{"formula": "α-quartz GeO2", "xc": "a fit to the RPA's screening (on r²SCAN's bands)", "inverse screening length [Å⁻¹]": 1.38}
{"formula": "Tl3In2F7", "sg": "Amm2", "xc": "the Bethe-Salpeter equation (on r²SCAN's bands)", "BSE-calculated electron–hole binding energy of the lowest-lying spin-singlet exciton [eV]": 0.478, "energy of the first bright exciton relative to the lowest singlet exciton [meV]": 0.000}
{"formula": "LiBaBiTe", "sg": "P4/nmm, no. 129", "xc": "the learned potential PET-MAD, at its own relaxed structure and not DFT's", "V_0 (MLIP-relaxed structure) [Å^3/atom]": 32.55, "formation energy ΔE_f with structures relaxed and evaluated by a machine-learned interatomic potential [eV atom⁻¹]": -1.297, "ML-potential decomposition energy (negative if stable, all structures relaxed with the same potential) [meV atom⁻¹]": 15}
{"formula": "LaPt2CdIn", "sg": "I-4m2, no. 119", "xc": "r2SCAN", "average volume per atom [Å^3/atom]": 22}
{"formula": "InSn2Br5", "sg": "I4/mcm, no. 140", "xc": "an independent-particle absorption spectrum (r²SCAN+rVV10, shifted to HSE06's gap)", "birefringence at 589 nm": 0.137, "RI at 589 nm": 2.65, "theoretical energy of the absorption threshold above the fundamental gap [eV]": 0.27}
{"formula": "BaPd2S4", "sg": "P21/m, no. 11", "xc": "r²SCAN+rVV10 with independent particles and HSE06's gap, at long wavelengths", "long-wavelength birefringence in the independent-particle approximation": 0.127, "n(0) (IPA)": 2.95}
{"formula": "BaSrCd2", "sg": "Fm-3m", "xc": "PBE", "net magnetic moment μ [μ_B/atom]": 0.0}
{"formula": "(HF)4(NO2F)", "sg": "P1, no. 1", "xc": "BSE on r²SCAN", "N K-edge XLD [Mb]": 21.996, "E_CBM − E_peak for the first N K-edge XANES peak (BSE) [eV]": 8.9}
{"formula": "KBeB3N4", "sg": "Pmm2, no. 25", "case": "temperature: 300", "xc": "Boltzmann equation in PET-MAD, on a structure that the potential relaxed and DFT didn't", "ratio of coherences' conductivity κ_C to total lattice thermal conductivity at 300 K (Boltzmann equation, machine-learned force field) [%]": 1, "fractional four-phonon scattering rate Γ_4/Γ_tot of heat-carrying phonons at 300 K from the Boltzmann transport equation (BTE) using an ML interatomic potential [%]": 9, "phonon MFP at 50% of cumulative κ_L at 300 K from the Boltzmann transport equation with an MLIP [nm]": 23.0}
{"formula": "SnWO4", "sg": "P21/c, no. 14", "xc": "an independent-particle absorption spectrum (r²SCAN+rVV10, shifted to HSE06's gap)", "birefringence at 589 nm": 0.089, "RI at 589 nm": 2.29, "theoretical energy of the absorption threshold above the fundamental gap [eV]": 0.06}
{"formula": "La2Ni2I", "sg": "Ama2", "xc": "phonons alone in r²SCAN, at 300 K", "mean free path of conduction electrons at 300 K with the r2SCAN meta-GGA [nm]": 2.6}
{"formula": "Li2BaGeSe4", "sg": "I-42m, no. 121", "expt.": "band gap 2.4 eV (tetragonal)", "xc": "HSE06", "theoretical smallest direct band-gap energy E_g,dir [eV]": 2.27}
{"formula": "SrOBr2", "sg": "R3m, no. 160", "xc": "r2SCAN", "average volume per atom [Å^3/atom]": 29}
{"formula": "ZnGa2ZrN4", "sg": "R3m", "xc": "r²SCAN+rVV10", "static dielectric constant ε_0": 22}
{"formula": "Li7RhPbSi", "sg": "Amm2, no. 38", "xc": "r2SCAN", "D_calc [g/cm^3]": 4.00, "cohesive energy [eV atom⁻¹]": 2.74, "DOS at E_F [per eV per atom]": 0.335}
{"formula": "BaSrO2", "sg": "P63/mmc", "case": "temperature: 300, carriers: holes, doping: 19", "xc": "r²SCAN's bands with HSE06's correction to the gap (with spin-orbit coupling)", "theoretical fundamental gap including spin–orbit effects [eV]": 4.28}